Computed values

r2SCAN run on zinc-blende GaAs (F-43m), As on Ga's site next to S on As's site, charge +1 finished: q_Bader(As) for one atom 1.5 Å from the defect center = 0.17 e, mean QTAIM charge q(Ga) of 3 atoms 3.0 Å from the centre of the defect = 0.78 e, mean QTAIM charge q(As) of 3 atoms 3.4 Å from the centre of the defect = -0.50 e, mean QTAIM charge q(Ga) of 5 atoms 4.3 Å from the centre of the defect = 0.67 e, mean QTAIM charge q(As) of 3 atoms 4.9 Å from the centre of the defect = -0.65 e